Simulation summary

Within r2SCAN meta-GGA, a La monovacancy next to Zr on the La site in hexagonal lanthana (in its lowest form at each charge) (remark: the supercell may bias an open shell's anisotropy; not checked against measurements) is found to have a formation energy shift per percent of tensile biaxial (001) strain, q = -3, at EF = EV of -182 meV/%, a lowest slope of formation energy vs. tensile strain among defect orientations, uniaxial stress along [100], charge -3, Fermi level at the valence band maximum of -49 meV/% and a max ∂E_form/∂ε for [100] uniaxial stress, tension positive, maximum taken over orientations, charge state q = -3, εF = VBM of -21 meV/%.

A La monovacancy next to N on the O site in rhombohedral perovskite LAO (in its lowest form at each charge) was studied in HSE06 hybrid DFT (remark: rough, as the host's stress is far from linear; the supercell may bias an open shell's anisotropy; not checked against measurements), where its formation energy shift per percent of tensile biaxial (001) strain, q = -3, at EF = EV equals 5 meV/%, its lowest slope of formation energy vs. tensile strain among defect orientations, uniaxial stress along [100], charge -3, Fermi level at the valence band maximum equals -42 meV/% and its max ∂E_form/∂ε for [100] uniaxial stress, tension positive, maximum taken over orientations, charge state q = -3, εF = VBM equals 23 meV/%.

Sn on the In site next to C on the O site in bixbyite indium(III) oxide (Ia-3) (in its lowest form at each charge) was studied in r2SCAN meta-GGA (remark: the supercell may bias an open shell's anisotropy; not checked against measurements), where its minimum dE_f/dε over defect orientations for biaxial tensile strain in the (001) plane, charge state 0 equals -58 meV/%, its largest (most positive or least negative) strain derivative of the formation energy among defect orientations, (001) biaxial tension, q = 0 equals -1 meV/%, its lowest slope of formation energy vs. tensile strain among defect orientations, uniaxial stress along [110], charge 0 equals -26 meV/% and its dE_f/dε for uniaxial stress ∥ [110] (ε > 0 in tension, q = 0, max. over orientations) equals 3 meV/%.

Within DD-r2SCAN, Fe on the Sn site in rutile stannic oxide (in its lowest form at each charge) (remark: the supercell may bias an open shell's anisotropy; not checked against measurements) is found to have a formation energy shift per percent of tensile biaxial (001) strain, q = +1, at EF = EV of 139 meV/% and a strain sensitivity of the charged-state formation energy at the VBM, q = +1, uniaxial tensile stress along [100], signed per unit tensile strain of 28 meV/%.